{"formula": "YZrB4", "sg": "Pmmm", "xc": "r2SCAN meta-GGA", "bulk modulus B [GPa]": 201}
{"formula": "tetragonal MnSn2O6", "sg": "P42/mnm, No. 136", "xc": "r2SCAN+U", "bulk modulus B [GPa]": 216}